At the HSE06 at r2SCAN's lattice level, the N_{As}–S_{As} complex in zinc-blende GaAs (charge +1, Cs symmetry, local vibrational mode: the highest of 3) (remark: the cell may be too small) shows a harmonic wavenumber for a supercell of 64 lattice sites with single-k-point sampling of 475 cm-1.
According to PBEsol at r2SCAN's lattice, Al on La's site next to Hf on La's site in hexagonal La2O3 in P-3m1 (charge -1, C1 symmetry, local vibrational mode: the highest of 4 found about its light atoms, mainly a stretch of O-Al) (remark: its lab check passed, but had no case like this) has a harmonic wavenumber ν̃ of 696 cm-1.
According to r2SCAN+rVV10, the band of the bend of OH bonded to Si (mixed with the Si-O stretch of OH bonded to Si; the lower in wavenumber of 2 such; one mode per cell) at the reacting site after the step O-H* + O-Hf(OH)3* → (O)2Hf(OH)2* + H2O (earlier: HfCl4 binds at O-H and loses Cl as HCl, then H2O replaces the grafted group's Cl with OH, releasing HCl (three times)) on a-SiO2 surface at a coverage of 4.1 OH/nm² (in-plane cell area of 1.5 nm²) (remark: such values missed their lab check in r2SCAN+rVV10; one small patch, and a learned potential made the glass; the product may have lower forms) has a band position (harmonic approximation) of 957 cm-1.
According to rev-vdW-DF2, the band of the antisymmetric Ga-N stretch of N bonded to three Ga and Hf (mixed with the symmetric Hf-N stretch of N bonded to three Ga and Hf; the highest in wavenumber of 3 such; one mode per cell) at the reacting site after the step HfCl4 → HfCl3* + Cl* on GaN(10-10), clean surface (in-plane cell area of 1.0 nm²) (remark: the product may have lower forms) has a band position (harmonic approximation) of 689 cm-1.
At the r2SCAN meta-GGA level, the O_{Se}–H_{i} complex in 2H-WSe2 (2H polytype, at the measured lattice, charge 0, C3v symmetry, local vibrational mode: the 4th highest of 4, 2-fold degenerate) (remark: a nearby empty level may soften the modes too much) shows a harmonic wavenumber ν̃ of 354 cm-1, a harmonic wavenumber with deuterium substituted for the hydrogen atom of the defect of 326 cm-1 and a harmonic LVM frequency with the defect's ¹⁶O replaced by ¹⁸O of 338 cm-1.
According to HSE06 at r2SCAN's lattice, the Sb_{Si}–O_{i} complex in zinc-blende Si0.5Ge0.5 (an ordered alloy, charge -1, Cs symmetry, local vibrational mode: the 2nd highest of 8) has a harmonic wavenumber for a supercell of 64 lattice sites with single-k-point sampling of 556 cm-1.
At the DFT (PBEsol) level, the band of the antisymmetric Ru-C stretch of CH bonded to two C and Ru (mixed with the skeletal bend at CH bonded to two C and Ru; 2 modes per cell) at the reacting site after the step RuCp2 → Ru(C5H5)* + C5H5* on clean Al(111) (in-plane cell area of 1.1 nm²) (remark: such values missed their lab check in r2SCAN+rVV10; the product may have lower forms) shows an intensity-weighted harmonic frequency ΣI_iω_i/ΣI_i of 344 cm-1.
At the DFT (PBEsol) level, the band of the Mo-O stretch of O bonded to Ge and Mo (one mode per cell) at the reacting site after the step MoO2Cl2 → MoO2Cl* + Cl* on pristine Ge(100) in the p(2×2) asymmetric-dimer structure (in-plane cell area of 1.3 nm²) (remark: the product may have lower forms) shows a band position (harmonic approximation) of 686 cm-1.
At the DFT (PBEsol) level, the band of the bend of OH bonded to Hf (one mode per cell) at the reacting site before the step O-H* + MoF6 → O-MoF5* + HF on hydroxylated monoclinic HfO2(-111), with 2.3 terminal OH and 2.3 bridging OH per nm² (1.3 nm² cell) (remark: such values missed their lab check in r2SCAN+rVV10; other bonds also changed, which the equation doesn't show) shows a band position (harmonic approximation) of 686 cm-1.
According to rev-vdW-DF2, the band of the O-H stretch of OH bonded to Hf and Si (one mode per cell) at the reacting site before the step O-H* + O-HfCl3* → (O)2HfCl2* + HCl (earlier: HfCl4 binds at O-H and loses Cl as HCl) on (OH + H)/Si(100)-(2×1) with one pair on every dimer and all pairs oriented alike along the row (in-plane cell area of 1.2 nm²) has a band position (harmonic approximation) of 3577 cm-1.
According to DFT (PBEsol), the band of the bend of OH bonded to three Y (the lower in wavenumber of 2 such; 2 modes per cell) at the reacting site before the step O-H* + MoO2Cl2 → O-MoO2Cl* + HCl on hydroxylated bixbyite Y2O3(111) slab carrying 3.1 bridge-bonded OH per nm² (in-plane cell area of 1.9 nm²) (remark: such values missed their lab check in r2SCAN+rVV10) has an intensity-weighted harmonic frequency ΣI_iω_i/ΣI_i of 501 cm-1.
At the DFT (PBEsol) level, the band of the rock of CH3 bonded to N (the highest in wavenumber of 3 such; one mode per cell) at the reacting site before the step NMe2* + H* → HNMe2 (earlier: HNMe2 dissociates at a bond to H) on clean Ir(111) (in-plane cell area of 1.0 nm²) (remark: such values missed their lab check in r2SCAN+rVV10) shows a band position (harmonic approximation) of 1145 cm-1.
According to r2SCAN+rVV10, the band of the Si-O stretch of O bonded to two Al and Si (mixed with the bend of OH bonded to two Al; skeletal bend at Si bonded to three C and O; one mode per cell) at the reacting site before the step O-SiMe3* + AlMe3 → O-AlMe2* + SiMe4 (earlier: SiMe3(NMe2) binds at O-H and loses NMe2 as HNMe2) on hydroxyl-covered (0001) face of alpha-Al2O3 with 15.3 bridged OH groups/nm² (in-plane cell area of 1.4 nm²) (remark: such values missed their lab check in r2SCAN+rVV10) has a band position (harmonic approximation) of 937 cm-1.
At the r2SCAN+rVV10 level, the band of the twist of SiH2 bonded to two O (mixed with the bend of OH bonded to two Zn; one mode per cell) at the reacting site after the step O-H* + O-SiH2(NEt2)* → (O)2SiH2* + HNEt2 (earlier: SiH2(NEt2)2 binds at O-H and loses NEt2 as HNEt2) on a-InGaZnO4 surface at a coverage of 6.9 OH/nm² (in-plane cell area of 1.2 nm²) (remark: such values missed their lab check in r2SCAN+rVV10; one small patch, and a learned potential made the glass; the product may have lower forms) shows a band position (harmonic approximation) of 742 cm-1 and a harmonic wavenumber with deuterium substituted for hydrogen of 546 cm-1.
According to rev-vdW-DF2, the band of the rock of NH2 bonded to Si (4 modes per cell) at the reacting site before the step N-H* + Hf(NMe2)4 → N-Hf(NMe2)3* + HNMe2 on (10-10)-oriented β-Si3N4 with 4.5 NH2 and 4.5 NH surface species per nm² (in-plane cell area of 1.3 nm²) (remark: such values missed their lab check in r2SCAN+rVV10) has an intensity-weighted harmonic frequency ΣI_iω_i/ΣI_i of 925 cm-1.
According to PBEsol at r2SCAN's lattice, the B_{Al}–Sc_{Al} complex in wurtzite AlN in P63mc, no. 186 (charge 0, C1 symmetry, local vibrational mode: the 2nd highest of 2, mostly of atoms other than the defect's B, in a phonon gap) (remark: its lab check passed, but had no case like this) has a harmonic wavenumber ν̃ of 591 cm-1.
According to DFT (PBEsol), the band of the bend of OH bonded to Hf and two Zr (the lower in wavenumber of 2 such; one mode per cell) at the reacting site after the step O-H* + O-HfCl3* → (O)2HfCl2* + HCl (earlier: HfCl4 binds at O-H and loses Cl as HCl) on hydroxylated monoclinic ZrO2(-111), with 4.5 bridging OH per nm² (1.3 nm² cell) (remark: such values missed their lab check in r2SCAN+rVV10; the product may have lower forms) has a band position (harmonic approximation) of 578 cm-1.
At the rev-vdW-DF2 level, the band of the rock of CH3 bonded to Si (mixed with the rock of CH3 bonded to Mo and Si; the lower in wavenumber of 2 such; one mode per cell) at the reacting site after the step SiHMe3 → SiMe3* + H* on clean Mo(110) (in-plane cell area of 1.1 nm²) (remark: such values missed their lab check in r2SCAN+rVV10; the product may have lower forms) shows a band position (harmonic approximation) of 713 cm-1.
According to r2SCAN+rVV10, the band of the torsion of CH3 bonded to three Ru (one mode per cell) at the reacting site after the step GaMe3 → GaMe2* + Me* on clean Ru(0001) (in-plane cell area of 1.0 nm²) (remark: such values missed their lab check in r2SCAN+rVV10; the product may have lower forms) has a band position (harmonic approximation) of 476 cm-1 and a harmonic wavenumber with deuterium substituted for hydrogen of 338 cm-1.
According to RPBE, the C_{S}–Mo_{W} complex in tungstenite (WS2) in P63/mmc, no. 194 (2H polytype, at the measured lattice, charge 0, Cs symmetry, local vibrational mode: the 3rd highest of 5, mainly a stretch of Mo-C) has a harmonic wavenumber ν̃ of 615 cm-1.
At the HSE06 at r2SCAN's lattice level, a N_{i} center in diamond (C) (charge -1, C2v symmetry, local vibrational mode: the 2nd highest of 2) shows a harmonic wavenumber ν̃ of 1525 cm-1.
At the HSE06 at r2SCAN's lattice level, O on F's site next to a vacancy of F in CaF2 in Fm-3m (charge -1, C2v symmetry, local vibrational mode: the highest of 3) shows a harmonic wavenumber ν̃ of 481 cm-1.